With r2SCAN, we obtain for the silver interstitial (Ag_{i}) in G-lanthanum pyrosilicate (P21/c) a binding energy of an extra silver atom to the host lattice of -2.95 eV, a relaxation volume Ω_rel of an interstitial silver atom of 12.1 Å3 and a M_tot(host cell + one Ag atom) − M_tot(host cell) of 1 μB.
Calculations on the silver interstitial (Ag_{i}) in orthorhombic CdBeTe2 (Pna21) with r2SCAN+rVV10 (remark: may include the filling of a band) yield a binding energy of an extra silver atom to the host lattice of -2.25 eV.
Calculations on the silver interstitial (Ag_{i}) in rhombohedral GaAl3O6 (R-3) with r2SCAN yield a binding energy of an extra silver atom to the host lattice of -9.89 eV, a relaxation volume Ω_rel of an interstitial silver atom of 23.3 Å3 and a M_tot(host cell + one Ag atom) − M_tot(host cell) of 1 μB.
Calculations on the silver interstitial (Ag_{i}) in hexagonal Sc3GeN2 (P63/mmc) with r2SCAN yield a binding energy of an extra silver atom to the host lattice of -1.78 eV, a relaxation volume Ω_rel of an interstitial silver atom of 16.2 Å3 and a M_tot(host cell + one Ag atom) − M_tot(host cell) of 0.00 μB.
Calculations on the silver interstitial (Ag_{i}) in tetragonal Hg2Cd2ZnTe5 (I-4m2) with r2SCAN+rVV10 (remark: may include the filling of a band) yield a binding energy of an extra silver atom to the host lattice of -1.37 eV.
Calculations on the silver interstitial (Ag_{i}) in orthorhombic MgPt5 (Cmmm) with r2SCAN (remark: with one Pt atom pushed out of its site, with the framework broken) yield a binding energy of an extra silver atom to the host lattice of -5.18 eV.
Calculations on the silver interstitial (Ag_{i}) in monoclinic YAl3N4 (Cm) with r2SCAN (remark: with the framework broken) yield a binding energy of an extra silver atom to the host lattice of -3.85 eV.
Calculations on the silver interstitial (Ag_{i}) in B-type dysprosium sesquioxide with r2SCAN (remark: may include the filling of a band) yield a binding energy of an extra silver atom to the host lattice of -5.54 eV.
Calculations on interstitial Ag in CsSmSiS4 (P212121) with r2SCAN+rVV10 (remark: may include the filling of a band) yield a binding energy of an extra silver atom to the host lattice of -2.52 eV.
Calculations on interstitial Ag in Hf7SiO16 (P1) with r2SCAN (remark: with the framework broken) yield a binding energy of an extra silver atom to the host lattice of -5.04 eV.
Calculations on the silver interstitial (Ag_{i}) in tetragonal NbSiO4 (I41/amd) with r2SCAN yield a binding energy of an extra silver atom to the host lattice of -6.01 eV, a relaxation volume Ω_rel of an interstitial silver atom of 18.0 Å3 and a M_tot(host cell + one Ag atom) − M_tot(host cell) of 1 μB.
Calculations on the silver interstitial (Ag_{i}) in zircon (ZrSiO4) with r2SCAN yield a binding energy of an extra silver atom to the host lattice of -6.76 eV, a relaxation volume Ω_rel of an interstitial silver atom of 16.6 Å3 and a M_tot(host cell + one Ag atom) − M_tot(host cell) of 1 μB.
Calculations on the silver interstitial (Ag_{i}) in cubic Cd3BeSe4 (P-43m) with r2SCAN+rVV10 (remark: may include the filling of a band) yield a binding energy of an extra silver atom to the host lattice of -2.08 eV.
With r2SCAN, we obtain for the silver interstitial (Ag_{i}) in monoclinic ScAl3N4 (Cm) (remark: with the framework broken) a binding energy of an extra silver atom to the host lattice of -6.53 eV.
Calculations on interstitial Ag in Hg2CdSe3 (Cc) with r2SCAN+rVV10 yield a binding energy of an extra silver atom to the host lattice of -1.07 eV, a relaxation volume Ω_rel of an interstitial silver atom of 16.3 Å3 and a M_tot(host cell + one Ag atom) − M_tot(host cell) of 0.00 μB.